First-principles data

[DD-PBE0 on HSE06 geometries] BN (F-43m), vacancy of B next to a vacancy of N, charge +1, spin 1/2, about Cs symmetry, nucleus: B with 4 N at 1.50 to 1.60 Å, 3.04 Å from the atom with the most spin, mean of 2 alike: a_iso(¹¹B) = -3.44 MHz, axial part b of the boron-11 hyperfine tensor (where A∥ = a + 2b) = 0.66 MHz, boron-11 quadrupole coupling constant (QCC) = -0.99 MHz, N↑ − N↓ in the atom's Voronoi cell = -0.002 electrons